We ran a collision-limit estimate on PBE0-D3(BJ) on the gas-phase reaction FeCl3 → FeCl2 + Cl (remark: not checked against measurements) and found that its log10 of the upper-bound first-order rate constant (s⁻¹) in the high-pressure limit at 200 °C is -9.9, its log10 of the upper-bound first-order rate constant (s⁻¹) in the high-pressure limit at 300 °C is -5.4 and its log10 of the upper-bound first-order rate constant (s⁻¹) in the high-pressure limit at 400 °C is -2.2.
We ran r2SCAN+rVV10 on Sr-substituted polar orthorhombic ZrO₂ with Sr on 3.12% of cation sites and 1.56% of the O sites vacant to compensate it ((111) layer, +1% biaxial strain, one quasi-random Zr₃₁SrO₆₃ structure, lowest polarization-inversion path found with no constraint on the path, 32 formula units) and found that its V‡ per cation site is 34.34 Å3 and its calculated energy band gap (at the transition state) is 4.4 eV.
When P_Si in hafnon (hafnium(IV) silicate) (q = +1) is calculated with r²SCAN (remark: such values missed their lab check; the frozen core may make Si's shifts 10 to 20% too large), the initial-state Si 2p core-level binding energy shift relative to the pristine crystal for an atom 3.6 Å from the defect center is 0.27 eV.
When Ge (Fd-3m) with C on 1.56% of the Ge sites (6.8×10²⁰ cm⁻³) (periodic array of neutral dopants, at the undoped r2SCAN lattice, no spin-orbit coupling, conduction band edge taken at L) is calculated with LAK on r2SCAN geometries (remark: not checked against measurements), the doping-induced valence band edge shift (aligned at the host cores) is -0.017 eV, the valence-band-edge spectral weight after doping is 97 %, the atom-projected weight of C at the valence band edge EV is 1.2 %, the conduction-band shift ΔEc relative to the undoped crystal, aligned at the host cores is -0.092 eV, the spectral weight retained by the conduction band edge is 93 % and the projection of the CBM state onto C is 1.4 %.